Computed values

- ScMg3 (Pm-3m): PBEsol magnetic moment per atom 0.0 μ_B/atom
- Rb3Li2Mn3O8 (rubidium lithium manganese oxide) (#12): r²SCAN+U (remark: the magnetic order is undecided) highest magnetic moment on any atom 3.15 Bohr magnetons, net magnetization 0.09 T, energy of the lowest non-ferromagnetic order relative to the ferromagnetic state -66 meV per magnetic atom